First-principles data

With r²SCAN+rVV10, we obtain for CsLiTlVO4 (Cmc21) a ΔHf of -2.21 eV atom⁻¹.
Calculations on thallium iodide (TlI3) (C2/m) with r²SCAN+rVV10 yield a minimum optical phonon frequency at q = 0 of 26 1/cm and an ω_max(Γ) with LO–TO splitting of 154 1/cm.
With r²SCAN+rVV10, we obtain for CaNi2Al3 (P6/mmm) a ΔHf of -0.47 eV atom⁻¹.
Calculations on intermetallic YAu2Cd (Fm-3m) with DFT-r2SCAN yield a ΔHf of -0.72 eV atom⁻¹.
Calculations on intermetallic Na2Pd3AgIn2 (P-4m2) with DFT-r2SCAN yield a ΔHf of -0.31 eV atom⁻¹.
With DFT-r2SCAN, we obtain for strontium palladium hydride (Sr2PdH6) (Fm-3m) (non-spin-polarized) an atomic volume of 12.2 A^3/atom.
With DFT-r2SCAN, we obtain for lithium lanthanum titanium oxide (LiLaTi2O6) (C2/m) a net spin moment of 0.00 μ_B/atom.
With DFT-r2SCAN, we obtain for LiCu4In (F-43m) a r2SCAN electron-phonon resistivity at 300 K in the lowest-resistivity direction of 9.07 μΩ cm, a resistivity ratio of the least conductive to the most conductive direction at the r2SCAN level of 1, a ρph(77 K) from Ziman's formula with r2SCAN of 1.61 μΩ cm, a temperature coefficient of the phonon-limited resistivity at 300 K in r2SCAN of 0.36 % per K, a τ_Drude (300 K, r2SCAN) of 11.5 fs and a Drude plasma frequency calculated with r2SCAN of 6.84 eV.
Calculations on Y5In3 (P63/mcm) (wavelength: 633, thickness: 10) with r²SCAN, for the best-conducting or the mean polarisation yield a first plasmon energy Ep (best-conducting or mean polarisation) of 12.45 eV.
Calculations on lanthanum gold antimonide (LaAuSb2) (P4/nmm) with DFT-PBEsol yield a ξ_clean of 759 nm, a λ⟨ω²⟩ of 66 meV², a superconducting gap variation over the Fermi surface of 110 %, a defect-free London length λL of 55 nm and an ωln of 9.1 meV.
Calculations on indium gallium selenide (InGa2Se3) (Cm) with an independent-particle absorption spectrum (r²SCAN+rVV10, shifted to HSE06's gap) yield a refractive-index anisotropy at 589 nm of 0.002, a n(589 nm) of 2.95 and a theoretical optical absorption edge minus bandgap of 0.21 eV.
Calculations on KYSiS4 (P21) with DFT-r2SCAN yield a ΔHf of -1.65 eV atom⁻¹.
Calculations on indium tin tantalum oxide (InSn2Ta3O10) (P4/mmm) with DFT-r2SCAN yield an electron effective mass for density of states calculations of 1.66 m₀, a lightest principal electron mass of 0.39 m₀, a splitting between the lowest and next conduction bands at the conduction band minimum of 0.00 eV, a hole DOS mass of 1.07 m₀, a minimum eigenvalue of the hole effective-mass tensor of 0.43 m₀ and a hole effective mass in the heaviest direction of 2.55 m₀.
With DFT-r2SCAN, we obtain for intermetallic Zr4PdZn (I422) a ΔHf of -0.33 eV atom⁻¹.
With r²SCAN+rVV10, we obtain for lithium beryllium bromide (LiBeBr3) (C2221) (remark: without LO-TO splitting) an ω_max(Γ) of 537 1/cm.
With r²SCAN+rVV10, we obtain for ZrOF2·6H2O (P2/m) an ε(0) of 11.1.